Calculated properties

[DFT-r2SCAN] Ra2BaO3 (P-3m1): heat of formation = -2.60 eV atom⁻¹
[DFT-r2SCAN] ThSe (P4/nmm): heat of formation = -1.73 eV atom⁻¹
[r²SCAN+rVV10] Y3Si2 (P4/mbm): heat of formation = -0.80 eV atom⁻¹
[DFT-r2SCAN] ScTi2N3 (P-3m1): heat of formation = -2.00 eV atom⁻¹
[DFT-r2SCAN] Hf2Ti2C3 (C2/m): heat of formation = -0.96 eV atom⁻¹
[r²SCAN+D4] Ge5Te6 (R-3m): heat of formation = -0.03 eV atom⁻¹
[DFT-r2SCAN] Fe5Ge (P-3m1): heat of formation = -0.06 eV atom⁻¹
[r²SCAN+U] CuFeV4O12 (C2): heat of formation = -2.08 eV atom⁻¹
[DFT-r2SCAN] SnP (I4mm): heat of formation = -0.01 eV atom⁻¹
[DFT-r2SCAN] Na2Se2O7 (P-1): heat of formation = -1.16 eV atom⁻¹ [experimental value: Na2Se2O7 (phase not stated): formation enthalpy -1322 kJ/mol (single crystal, 298.15 K, calorimetry)]
[DFT-r2SCAN] Rh2Si (Pnma): heat of formation = -0.75 eV atom⁻¹
[DFT-r2SCAN] LaNi2Ge2 (C2/c): heat of formation = -0.68 eV atom⁻¹
[DFT-r2SCAN] Ba2IrSiO6 (Fm-3m): heat of formation = -2.26 eV atom⁻¹
[DFT-HSE06] ZrTe4 (P4/mcc): heat of formation = -0.68 eV atom⁻¹
[DFT-r2SCAN] rock-salt YBi: heat of formation = -1.13 eV atom⁻¹ [experimental value: formation enthalpy -44 kcal/mol (NaCl type)]
[r²SCAN+rVV10] Ba2Mg(BO3)2 (R-3m): heat of formation = -3.08 eV atom⁻¹
[r²SCAN+rVV10] Be4Se3S (P-4m2): heat of formation = -1.01 eV atom⁻¹
[DFT-r2SCAN] RbLiSe (P4/nmm): heat of formation = -1.38 eV atom⁻¹
[DFT-r2SCAN] Mg2HgF6 (P-31m): heat of formation = -3.06 eV atom⁻¹
[r²SCAN+rVV10] Mg4CdTe5 (I-4): heat of formation = -0.93 eV atom⁻¹
[DFT-r2SCAN] YMg2In3 (Pmmm): heat of formation = -0.30 eV atom⁻¹
[r²SCAN+U] ZnCo3Fe8O16 (P1): heat of formation = -1.62 eV atom⁻¹
[DFT-r2SCAN] Hf2SbO2 (I4/mmm): heat of formation = -2.42 eV atom⁻¹
[DFT-r2SCAN] CeRuC2 (Cmcm): heat of formation = -0.31 eV atom⁻¹